{"formula": "Zr3Ir2AuZn3", "sg": "P-62m", "case": "193Ir Mössbauer spectrum", "xc": "r2SCAN meta-GGA", "Mössbauer quadrupole splitting of iridium [mm/s]": 5.25, "EFG tensor eigenvalue Vzz for Ir [×10²¹ V/m²]": 34.0, "Ir quadrupolar asymmetry parameter ηQ": 0.00}
{"formula": "BaBF10P", "sg": "P-62m, hexagonal", "case": "holes in the valence band", "xc": "r2SCAN with spin–orbit coupling", "remark": "The holes are so heavy that they may hop rather than move in bands, which the calculation assumes", "max. power factor/τ (T = 300 K) [×10¹⁰ W/(m K² s)]": 2.4}
{"formula": "Np3CdRb2S8", "sg": "Cm, monoclinic", "xc": "r2SCAN+rVV10", "EFG tensor eigenvalue Vzz for Cd [×10²¹ V/m²]": 5.27, "Cd quadrupolar asymmetry parameter ηQ": 0.73}
{"formula": "Co3Sr5F19", "sg": "Cc, monoclinic", "xc": "HSE06 hybrid DFT", "computed band gap [eV]": 3.75}
{"formula": "BaLu2O4", "sg": "Pnma", "case": "La on Ba's site, in the growth that favours it most", "xc": "r2SCAN with HSE06 band edges", "remark": "further charges may be stable", "E_f(q = +1, EF = E_VBM) [eV]": -3.44}
{"formula": "CuPd6Ni", "sg": "C2/m, monoclinic", "xc": "r2SCAN with spin–orbit coupling", "orbital magnetic moment of nickel with spins along [1 0 0.59] [μB]": 0.089, "orbital magnetic moment of copper with spins along [1 0 0.59] [μB]": 0.002, "orbital magnetic moment of nickel with spins along [−0.10 0 1] [μB]": 0.078, "orbital magnetic moment of copper with spins along [−0.10 0 1] [μB]": 0.003}
{"formula": "germanium dioxide", "sg": "Ama2, orthorhombic", "case": "at 600 kelvin", "xc": "r2SCAN meta-GGA", "50% thermal conductivity accumulation frequency at 100 nm grain size [cm⁻¹]": 70, "90% thermal conductivity accumulation frequency at 100 nm grain size [cm⁻¹]": 207}
{"formula": "Al4GaSb5", "sg": "Imm2, orthorhombic", "case": "V_Sb defect, at (0, 0.5, 0.75) on the 2b Wyckoff position", "xc": "DD-RSH-CAM", "remark": "further charges may be stable", "(+/-) CTL above the VBM [eV]": 0.66, "(+/-) CTL below the CBM [eV]": 0.98, "(-/3-) CTL below the CBM [eV]": 0.55}
{"formula": "BaNO3Cl", "sg": "Pnma, orthorhombic", "case": "Y_Ba defect, μi fixed by the host's decomposition phases", "xc": "r2SCAN with HSE06 band edges", "remark": "further charges may be stable", "E_f(q = +1, EF = E_VBM) [eV]": 0.64, "E_f(q = 0, EF = E_VBM) [eV]": 4.46, "E_f(q = -1, EF = E_VBM) [eV]": 7.93}
{"formula": "Hg2AgBS4", "sg": "Pmn21, orthorhombic", "xc": "r2SCAN meta-GGA", "EFG tensor eigenvalue Vzz for B [×10²¹ V/m²]": -0.065, "B quadrupolar coupling constant CQ (absolute value) [MHz]": 0.064, "highest NQR transition frequency for B [MHz]": 0.037}
{"formula": "Au2Ir2La5", "sg": "Cmce, orthorhombic", "case": "197Au Mössbauer spectroscopy", "xc": "r2SCAN meta-GGA", "Mössbauer quadrupole splitting of gold [mm/s]": 0.65, "EFG tensor eigenvalue Vzz for Au [×10²¹ V/m²]": 5.72, "Au quadrupolar asymmetry parameter ηQ": 0.66}
{"formula": "AuFeNb2", "sg": "P4/mmm, tetragonal", "xc": "r2SCAN meta-GGA", "EFG tensor eigenvalue Vzz for Au [×10²¹ V/m²]": -13.3, "Au quadrupolar asymmetry parameter ηQ": 0.18, "Au quadrupolar coupling constant CQ (absolute value) [MHz]": 175, "highest NQR transition frequency for Au [MHz]": 88.2}
{"formula": "SrAgBi", "sg": "P63/mmc", "xc": "r2SCAN with spin–orbit coupling", "remark": "The undoped crystal's own electrons and holes change the coefficient by 10 μV/K or more up to 10¹⁹ per cm³ at 300 K, up to 10²⁰ at 600 K and up to 10²⁰ at 900 K, and the second set's often at heavier doping and lower temperature too. Those values, of which some even have their sign reversed, hang on the overlap, and on giving electrons and holes the same relaxation time. r2SCAN can close a real gap", "S (undoped, τ ∝ 1/DOS, 300 K) [μV/K]": 40}
{"formula": "IrInCaO6", "sg": "P-31c, trigonal", "case": "193Ir Mössbauer spectroscopy", "xc": "r2SCAN meta-GGA", "Mössbauer quadrupole splitting of iridium [mm/s]": 1.70, "EFG tensor eigenvalue Vzz for Ir [×10²¹ V/m²]": 11.0, "Ir quadrupolar asymmetry parameter ηQ": 0.00}
{"formula": "Ba2LiSi3", "sg": "Fddd, orthorhombic", "xc": "r2SCAN with spin–orbit coupling", "remark": "The undoped crystal's own electrons and holes change the coefficient by 10 μV/K or more up to 10¹⁹ per cm³ at 300 K, up to 10²⁰ at 600 K and up to 10²¹ at 900 K, and the second set's often at heavier doping and lower temperature too. Those values, of which some even have their sign reversed, hang on the gap, and on giving electrons and holes the same relaxation time. r2SCAN usually makes a gap too narrow. HSE06 gives these bands a gap of 0.34 eV", "S (undoped, τ ∝ 1/DOS, 900 K) [μV/K]": -38}
{"formula": "YSc4Mg", "sg": "P4/mmm", "xc": "r2SCAN meta-GGA", "A^U": 4.2}
{"formula": "Au2Rb6I3Cl", "sg": "C2/m, monoclinic", "case": "197Au Mössbauer spectroscopy", "xc": "r2SCAN+rVV10", "Mössbauer quadrupole splitting of gold [mm/s]": -0.25, "EFG tensor eigenvalue Vzz for Au [×10²¹ V/m²]": -2.38, "Au quadrupolar asymmetry parameter ηQ": 0.05}
{"formula": "Ir2CoSr2", "sg": "Immm, orthorhombic", "xc": "r2SCAN with spin–orbit coupling", "magnetocrystalline anisotropy constant [MJ/m³]": 1.99, "MAE [meV per magnetic atom]": 1.4}
{"formula": "ZrTl2S3", "sg": "P21/m, monoclinic", "xc": "HSE06 with spin–orbit coupling", "intrinsic conductivity per unit relaxation time (σ/τ) along the best-conducting principal axis at T = 600 K [×10¹⁸ per Ω m s]": 3.3e-05, "undoped σ/τ along the second-best conducting axis at 600 K [×10¹⁸ per Ω m s]": 2e-05, "intrinsic conductivity per relaxation time σ/τ at 600 K along the least conductive axis [×10¹⁸ per Ω m s]": 8.8e-06}
{"formula": "orthorhombic MnCoSi", "sg": "Pnma", "case": "neutral Mn vacancy, Mn-rich", "xc": "r2SCAN meta-GGA", "unrelaxed E_form [eV]": 2.55}
{"formula": "Y(BH4)3", "sg": "Fm-3c", "case": "interstitial Y", "xc": "r2SCAN with HSE06 band edges", "remark": "further charges may be stable", "(+/0) CTL below the CBM [eV]": 1.09}
{"formula": "In4PtPdSr2", "sg": "Amm2, orthorhombic", "xc": "r2SCAN meta-GGA", "Pd quadrupolar asymmetry parameter ηQ": 0.16, "EFG tensor eigenvalue Vzz for Pt [×10²¹ V/m²]": 16.2, "Pt quadrupolar asymmetry parameter ηQ": 0.54}
{"formula": "a-Ti0.9Si0.1O2/Si3Ge interface", "xc": "r2SCAN with hybrid band edges", "remark": "a learned potential made the glass; this method failed its lab check", "conduction-edge offset (Ti0.9Si0.1O2 minus Si3Ge) [eV]": 0.52}
{"formula": "IrRhRuW", "sg": "Pmmm, orthorhombic", "xc": "r2SCAN meta-GGA", "EFG tensor eigenvalue Vzz for Ir [×10²¹ V/m²]": 3.81, "Ir quadrupolar asymmetry parameter ηQ": 0.34, "Ir quadrupolar coupling constant CQ (absolute value) [MHz]": 75.1, "highest NQR transition frequency for Ir [MHz]": 38.3}
{"formula": "AuMoTa", "sg": "P21/m, monoclinic", "xc": "r2SCAN meta-GGA", "EFG tensor eigenvalue Vzz for Au [×10²¹ V/m²]": -9.58, "Au quadrupolar asymmetry parameter ηQ": 0.00, "Au quadrupolar coupling constant CQ (absolute value) [MHz]": 127, "highest NQR transition frequency for Au [MHz]": 63.4}
{"formula": "C12H8MnN2Se3Sn", "sg": "P-1, triclinic", "xc": "r2SCAN with spin–orbit coupling", "orbital magnetic moment of manganese with spins along [0.12 0.56 1] [μB]": 0.011, "orbital magnetic moment of manganese with spins along [1 −0.28 0.48] [μB]": 0.010}
{"formula": "SnAu2CaSe4", "sg": "I222, orthorhombic", "xc": "r2SCAN+rVV10", "EFG tensor eigenvalue Vzz for Au [×10²¹ V/m²]": -44.2, "Au quadrupolar asymmetry parameter ηQ": 0.02}
{"formula": "In2Sr3As4", "sg": "Pnnm, orthorhombic", "xc": "r2SCAN+rVV10 and r2SCAN", "hole polaron effective mass [mₑ]": 0.45}
{"formula": "NpCu2BiO2S2", "sg": "P4mm, tetragonal", "xc": "r2SCAN meta-GGA", "shortest Bi–O bond length [Å]": 2.28, "shortest Cu–S bond length [Å]": 2.35, "shortest Np–O bond length [Å]": 2.38}
{"formula": "n = 3 Ruddlesden-Popper Ti3Ca4O10", "case": "free carriers (electrons)", "xc": "HSE06 hybrid DFT", "Seebeck coefficient S at T = 600 K and doping concentration 1e+18 cm⁻³ [μV/K]": -642, "Seebeck coefficient S at T = 600 K and doping concentration 1e+19 cm⁻³ [μV/K]": -444, "Seebeck coefficient S at T = 600 K and doping concentration 1e+20 cm⁻³ [μV/K]": -250, "Seebeck coefficient S at T = 600 K and doping concentration 1e+21 cm⁻³ [μV/K]": -85}
{"formula": "Pt3Ni", "sg": "P-6m2, hexagonal", "xc": "r2SCAN meta-GGA", "ωp [eV]": 6.82, "RMS Fermi velocity [×10⁵ m/s]": 5.42, "ρ·λ [×10⁻¹⁶ Ω m²]": 6.65, "min. plasma freq. [eV]": 4.49, "maximum plasma frequency [eV]": 7.72, "figure of merit ρλ along the optimal transport axis [×10⁻¹⁶ Ω m²]": 5.23}
{"formula": "amorphous Ge36Sb30Te34", "xc": "r2SCAN with HSE06's shift", "remark": "a learned potential made the glass; this method failed a lab check: Tauc gap, between like materials", "computed band gap energy by the Tauc method [eV]": 0.385}